Computed values

Task: estimate the LAK with a full core hole on r2SCAN geometries result for a random O atom in In-Ga-Zn oxide (amorphous, 3:2:1 metal atomic ratio) (defect-free) (remark: such values missed their lab check; a learned potential made the glass).
Answer: centroid of the O K-edge X-ray absorption spectrum between 528 and 548 eV, broadened by 1 eV, aligned to the experimental peak of ZnO and averaged over the 4 sites where O is coordinated by 2 In, 1 Ga and 1 Zn 538.46 eV, centroid of the O K-edge X-ray absorption spectrum from 528 to 548 eV, broadened by 1 eV, aligned to the experimental peak of ZnO and averaged over the 3 O sites coordinated by 2 In and 1 Zn 538.27 eV, centroid of the O K-edge X-ray absorption spectrum from 528 to 548 eV, broadened by 1 eV, aligned to the experimental peak of ZnO and averaged over the 7 O sites coordinated by 3 In and 1 Ga 538.55 eV, centroid of the O K-edge X-ray absorption spectrum from 528 to 548 eV, broadened by 1 eV, aligned to the experimental peak of ZnO and averaged over the 5 O sites coordinated by 3 In and 1 Zn 538.22 eV, normalized first moment of the O K-edge absorption spectrum over 528–548 eV (1 eV broadening, calibrated to the measured ZnO peak, 5-site average for O bound to 4 In) 538.44 eV and centroid of the O K-edge X-ray absorption spectrum from 528 to 548 eV, broadened by 1 eV, aligned to the experimental peak of ZnO and averaged over the 3 O sites coordinated by 1 In and 2 Ga 538.93 eV

Q: What does DFT-HSE06 give for a near-interface N vacancy complexed with 2 H atoms for Si3N4 on the polar faces of GaN (1.4 Å inside GaN from interface 1, Si3N4/GaN on the (0001) Ga face) (remark: one site in one model; its depth differs with its charge; this method missed its lab check)?
A: The isotropic 69Ga hyperfine splitting constant of the atom bearing the most spin density, in the 0 charge state is 1580.9 MHz.

Q: What does r2SCAN on HSE06 geometries give for the (Y_{Zr}–Va_{O}) defect complex in HfZrO4 (HZO) in Pc, No. 7 (polar orthorhombic phase, Hf and Zr in alternate (001) planes, charge +2, spin 1/2, on the O site with 1 Hf and 2 Zr at a mean 2.11 Å, about C1 symmetry, nucleus: O with 2 Hf at 2.06 to 2.34 Å, 1 Zr at 2.18 Å and 1 O at 2.30 Å, 2.3 Å from the atom with the most spin)?
A: The nuclear quadrupole coupling constant of ¹⁷O is -5.77 MHz and the net spin within the atom's Voronoi cell is 0.373 electrons.

Task: estimate the r2SCAN on r2SCAN+rVV10 geometries result for a C atom (in a molecule with no bond to the surface; bonded to 3 H and C; C-C 1.53 Å) of intact adsorbed 2,2,6,6-tetramethyl-3,5-heptanedione (enol) on trimethylsilylated α-cristobalite SiO2(101) (2.4 OSiMe3/nm², 2.4 OH/nm²) (adsorbed at an areal density of 0.61/nm²) (remark: one of several forms of this termination).
Answer: ground-state partial charge on C from Bader analysis -0.05 e, Q_Bader of C (final state, incl. core-hole charge) -1.13 e and core-hole-induced increase in the adsorbate's Bader electron count (overestimates CT) 0.05

Q: What does r2SCAN on HSE06 geometries give for the (Zn_{Ga}–H_{i}) defect complex in zinc-blende gallium phosphide in F-43m, No. 216 (charge -1, spin 1/2, about Cs symmetry, nucleus: Ga with 4 P at 2.36 Å, 3.89 Å from the atom with the most spin) (remark: this charge is never the stable one)?
A: The net spin within the atom's Voronoi cell is 0.019 electrons.

Task: estimate the RPBE//rev-vdW-DF2 result for Ti(N(CH3)2)3Cp adsorbed on Si-terminated C54-TiSi2(111) precovered with 7.7 CH3 per nm² (1.82 nm² cell) (remark: the same calculation in rev-vdW-DF2 missed its lab check on clean surfaces).
Answer: formation energy E_f with respect to Ti(N(CH3)2)3Cp(g) 0.60 eV

Q: What does r2SCAN ΔSCF on r2SCAN+rVV10 geometries give for a surface Mg atom (bonded to 5 O, and to O of the adsorbate; 0.1 Å above the adsorbate-free surface's top heavy atom) beside intact adsorbed iPrOH on bare MgO (100) substrate (adsorbed at an areal density of 0.71/nm²) (remark: its calibration, in a metal, may not carry over)?
A: The Mg 2p3/2 core-level binding energy (CLBE, from the surface's pre-adsorption vacuum level, aligned to one measured peak) is 53.68 eV.

Q: What does r2SCAN ΔSCF on r2SCAN+rVV10 geometries give for a surface Ta atom (bonded to H and 10 Ta; level with the adsorbate-free surface's top heavy atom) beside reacted AlMe2Cl (split into C2H5Al (on Ta), H (on Ta) and Cl (on Ta)) on bare (110)-oriented tantalum surface (adsorbed at an areal density of 0.81/nm²) (remark: its lab check passed, but had no case like this; other products may be lower)?
A: The Ta 4f7/2 core-level binding energy relative to E_F (calibrated against one experimental peak) is 21.87 eV, the tantalum 4f7/2 core-electron binding energy shift (ΔCEBE) from the same level in the substrate is 0.30 eV, the ΔBE_initial(Ta 4f7/2) vs. substrate peak is 0.36 eV and the Ta 4f7/2 final-state shift vs. the substrate line is -0.06 eV.

Task: estimate the DFT-r2SCAN result for a Ge dangling-bond defect (three Si nearest neighbors) near the interface of SiO2 with (001)-oriented relaxed Si0.75Ge0.25 (0.5 Å into the Si0.75Ge0.25 from interface 2, total charge 0, reaction: Ge• + NH3 → Ge-NH2 + H) (remark: one path at one site in one model; the bonds that change differ from those named; the released atom ends up bonded, not free; the products have a lower arrangement; not checked against measurements).
Answer: final-state energy on the reaction path, measured from the unreacted neutral dangling bond and isolated NH3 1.19 eV

Q: What does r2SCAN+rVV10 give for a wurtzite Al0.86B0.14N(0001) capacitor with short-circuited Al(111) electrodes (8-cation-layer monodomain film, zigzag-chain ordering of the minority cation, abrupt interfaces, face-centered cubic aluminum strained to match) (remark: not checked against measurements; the electrode is strained by up to 5.2%; an electrode reconstructed)?
A: The zero-field OOP polarization of the mid-film geometry (layered-hexagonal ref.) is 138.4 μC/cm², the electric displacement field (D) at the film midplane is 138.5 μC/cm² and the ε_zz at the film center (relative to bulk at the same in-plane lattice) is 0.1 %.

Q: What does rev-vdW-DF2 give for Ta(CH3O)(NH2) adsorbed on the nitrogen-terminated (10-11) face of epsilon-phase TaN?
A: The internal Ta-N bond length of the adsorbate is 2.16 Å and the max. N-H bond length (adsorbate) is 1.03 Å.

Q: What does rev-vdW-DF2 give for an antiparallel bilayer of H-WTe2 on PtS2 midway between AbC AcA and AbC BaB stacking (sites lettered from the bottom, anions in capitals, strained to a common lattice) (remark: not checked against measurements)?
A: The potential step ΔV (upper minus lower vacuum) is 357.3 mV.